DFT results

Task: estimate the TASK result for Mg on In's site near the interface of amorphous Al2O3 on bixbyite In2O3(001) (3.8 Å into the bixbyite In2O3 from interface 1) (remark: one site in one model; shallow levels aren't counted).
Answer: stable charge with the Fermi level at the VBM of bixbyite In2O3 1 e and stable charge with the Fermi level at the CBM of bixbyite In2O3 -1 e